A Si atom (bonded to 4 O at 1.62 to 1.63 Å; 2.4 Å into the amorphous SiO2 from the Si/SiO2 interface at the channel's lower face) in a stack of film of ZrO$_2$ on SiO$_2$-covered Si(001) was studied in PBEsol ΔSCF on HSE06 geometries (remark: atoms' shifts narrowly missed their lab check; one small model of the interface; the frozen core made Si's shifts 12% too large in test molecules; includes this model's interface dipole), where its ΔE$_B$(Si 2p) referenced to the average line position inside the silicon equals 3.56 eV, its Si 2p XPS shift (initial-state part, referenced to the average peak position inside the Si) equals 1.60 eV and its ΔBE(Si 2p) from final-state screening (vs. silicon interior average) equals 1.96 eV.
Zr on Mo's site at the stacking fault on (110) in MoSi2 (I4/mmm) (with a shift of 1/4[1-11]) was studied in r2SCAN, where its Q$_{Bader}$(Zr), site nearest the fault plane equals 1.20 e, its nearest-neighbor distance of Zr on the site nearest the fault plane equals 2.609 Å, its zirconium Bader net charge away from the fault (bulk-like site) equals 1.16 e, its Zr nearest-neighbour distance far from the fault plane equals 2.634 Å and its relaxation volume Ω$_{rel}$ in the bulk-like region distant from the fault equals 8.4 Å^3.
Within ωB97M-V//ωB97X-D3(BJ), the gas-phase dissociation Hf(CH2tBu)Cl3⁺ (rearranged) → HfCl3 + CH2tBu⁺ (rearranged) (remark: not checked against measurements) is found to have a dissociation energy D_0 of 0.87 eV.
Within detailed balance with unit sticking on r2SCAN+rVV10//rev-vdW-DF2, SiCl$_4$(ads) on Mo(321) (remark: the same calculation in rev-vdW-DF2 missed its lab check on binding energies; some starts fell apart, so it may be short-lived) is found to have a log10 of the rate constant for desorption in s⁻¹ at 200 °C of 6.6, a log10 of the rate constant for desorption in s⁻¹ at 300 °C of 8.1 and a log10 of the rate constant for desorption in s⁻¹ at 400 °C of 9.1.
B2 CuSc was studied in LAK (remark: not checked against measurements), where its ballistic-limit conductance per cross-sectional area, current crossing the (001) plane equals 0.760 ×10¹⁵ S/m², its ballistic-limit conductance per cross-sectional area, current crossing the (110) plane equals 0.854 ×10¹⁵ S/m², its ballistic-limit conductance per cross-sectional area, current crossing the (111) plane equals 0.893 ×10¹⁵ S/m² and its mean ballistic G/A, averaged over all planes equals 0.846 ×10¹⁵ S/m².
Within HSE06//r2SCAN+rVV10, the removal of one surface atom as SiF4(g) on initially bare β-Si3N4(10-10), after replacing 3.0 N per nm² by 3 F each (1.32 nm² cell) (remark: not checked against measurements; a rebuilt layer, which a real surface needn't reach; an upper bound) is found to have a minimum removal energy over the sites sampled, any ligands coming from the surface of 5.74 eV.
Within PBE0-D3(BJ)//ωB97X-D3(BJ), the gas-phase dissociation CoCp(N2) → Co(N2) + Cp (remark: not checked against measurements; a ground state's spin is unsure) is found to have a bond cleavage energy at 0 K of 3.69 eV.
The hydrogen-oxygen pair (H$_{i}$–O$_{i}$) in corundum (aluminium oxide) (charge -1, C1 symmetry, local vibrational mode: the 3rd highest of 5, shared by the defect's O and H) was studied in RPBE at r2SCAN's lattice, where its harmonic wavenumber for a supercell of 80 lattice sites with single-k-point sampling equals 1035 cm⁻¹.
Al substituting for one Ru atom at a depth of 2.3 Å in Ru(10$\bar{1}$1) was studied in RPBE on rescaled rev-vdW-DF2 geometries (remark: the same calculation in rev-vdW-DF2 missed its lab check on pure metals), where its E$_{sub}$ (Al replacing Ru, solid Al and Ru as references) equals -0.64 eV and its segregation energy E$_{seg}$ with respect to the same type of site at a depth of 4.4 Å (negative if this site is favoured) equals 0.05 eV.
The band of the symmetric Si-O stretch of O bonded to two Si (mixed with the symmetric Si-C stretch of CH3 bonded to Si; rock of CH3 bonded to Si; one mode per cell) at the reacting site after the step O-H* + SiMe2(NMe2)2 → O-SiMe2(NMe2)* + HNMe2 on α-cristobalite SiO2(101) with 4.9 single silanols per nm² (1.6 nm² cell) was studied in PBEsol (remark: not checked against measurements; the product may have lower forms; less sure, as it couples to atoms that were held), where its I$_{IR}$ per cell (E ⊥ surface) equals 1.0 km/mol.
gaseous O2CH⁻ (singlet, anion of: the neutral radical of the formato ligand) was studied in ωB97X-D3(BJ), where its R_C–O equals 1.250 Å and its d(C–H) equals 1.135 Å.
Within scalar-relativistic r2SCAN, an isolated system of one neutral titanium atom and one neutral copper atom (lowest-energy state found, zero impact parameter, as a function of c.m. collision energy) (remark: not checked against measurements; r2SCAN's free Ti atom has a configuration that isn't the lowest in CCSD(T)) is found to have a distance of closest approach at 1 eV of 1.719 Å, a distance of closest approach at 3 eV of 1.599 Å, a distance of closest approach at 10 eV of 1.391 Å, a distance of closest approach at 30 eV of 1.176 Å, a distance of closest approach at 100 eV of 0.931 Å and a distance of closest approach at 300 eV of 0.711 Å.
dissociative electron attachment to gas-phase AlHF$_2$ yielding AlHF⁻ + F was studied in ωB97M-V//ωB97X-D3(BJ) (remark: not checked against measurements), where its E$_{th}$ (thermochemical, 0 K) equals 5.42 eV.
An O atom (bonded to 1 Ga at 1.88 Å, 1 Zn at 1.91 Å, 1 Cu at 2.09 Å and 1 In at 2.27 Å; bonded to the added Cu; 3.4 Å into the amorphous InGaZnO4 from the interface) at Cu on Ga's site with added H (charge 0; spin moment 1 μB; 1.6 Å into the amorphous InGaZnO4 from the interface) in a stack of bilayer of a-Al$_2$O$_3$ on top of a-InGaZnO$_4$ was studied in PBEsol ΔSCF on HSE06 geometries (remark: atoms' shifts narrowly missed their lab check; one small model of the interface; the mean of any spin-split line), where its ΔE$_B$(O 1s) referenced to the average line position inside the a-InGaZnO$_4$ layer without the defect equals -0.27 eV.
Within PBE0-D3(BJ)//ωB97X-D3(BJ), the gas-phase dissociative electron attachment e⁻ + CrO2HEt → CrO2H⁻ + C2H5 (remark: not checked against measurements; the double hybrid and the other functionals disagree) is found to have an E$_{th}$ (thermochemical, 0 K) of -0.87 eV.
Within HSE06, a substitutional iron dopant (Fe$_{Si}$) in c-silicon (charge 0, spin 2, about Cs symmetry, nucleus: Si with 4 Si at 2.34 to 2.36 Å, 3.87 Å from the atom with the most spin, mean of 2 alike) (remark: the isotropic part lacks core polarization) is found to have a smallest-magnitude principal value of the ²⁹Si hyperfine tensor of -3.01 MHz, a ²⁹Si principal hyperfine coupling constant (intermediate in magnitude) of -3.15 MHz and a ²⁹Si principal hyperfine coupling constant of largest magnitude of -5.50 MHz.